Computed values

LiAl(CN2)2 (C2/m) by PBEsol => net magnetic moment 0.0 μB/atom